Simulation summary

[PBE] BAs, 2D slab: ⟨d_NN⟩ = 1.958 Å, thickness between the outermost atoms = 0.000 Å, lattice parameter a = 3.391 Å, average distance from the As site to its 3 nearest neighbors = 1.958 Å
[PBEsol] HfSSe, 2D slab: ΔH_f = -1.5 eV per atom
[PET-OMat-S (machine-learned potential)] YPt4B (P6/mmm): polycrystalline shear modulus in the Voigt-Reuss-Hill approximation = 64.80 GPa, Hill Young's modulus E_H = 173.8 GPa, elastic constant C11 = 289.1 GPa, elastic constant C12 = 125.0 GPa, elastic constant C13 = 126.6 GPa, elastic constant C33 = 302.1 GPa
[LDA] 4H diamond (C): theoretical band gap E_g = 4.8 eV; vs experimental value: C (diamond, Fd-3m): band gap 5.45 eV